Computed values

We ran HSE on wurtz-stannite Cu2FeS4Si (moments alternating up-down-up-down) and found that its calculated band gap is 2.13 eV. We ran rVV10 on TiSnTaS6 [P3m1] (+0.5% uniaxial strain along [11-20]) and found that its calculated band gap is 0.00 eV.